First-principles data

formula	symmetry	case	method	remark	result
Ba2CdWO6	I4/m	-	RS-DDH	-	computed smallest direct gap 5.130 eV
orthorhombic Zn3SeTe2	Imm2	-	HSE06	-	computed smallest direct gap 2.052 eV; hole mass (harmonic mean over directions) 0.268 m_e
Ba4CaTe5	I4/mmm	-	RS-DDH	-	computed smallest direct gap 2.583 eV
monoclinic Bi2S2Te	C2/m	-1.5% axial strain in the [100] direction	HSE06+D3(BJ)	-	computed smallest direct gap 1.744 eV; energy relative to the unstrained cell 1.159 meV/atom; uniaxial stress, positive in tension -0.924 GPa
tetragonal AgCuZnGeTe4	I-4	-0.75% (001) biaxial strain	HSE06	doubtful	computed smallest direct gap 0.432 eV
trigonal Cs2AgRhCl6	P-3m1	-	HSE06	-	computed smallest direct gap 2.594 eV
trigonal Sn2SiS2Se4	P3m1	under 1 GPa	TASK	-	computed smallest direct gap 1.493 eV
rhombohedral Mg2Zn3S4Se	R3m	-	r2SCAN+SOC	-	computed smallest direct gap 2.267 eV
Cs2ZrF6	P-3m1	on the lattice of Cs2TiF6	DD-r2SCANH	-	computed smallest direct gap 12.16 eV
rhombohedral NaAgF6	R-3m	under 1.5 GPa	DSH	-	computed smallest direct gap 5.254 eV
Ge3Sn2SeTe4	I4mm	-	HSE06	-	computed smallest direct gap 0.320 eV
hexagonal Ca3BBiO3	P63/mmc	at the lattice parameters of Ca3BSbO3	r²SCAN	-	computed smallest direct gap 2.594 eV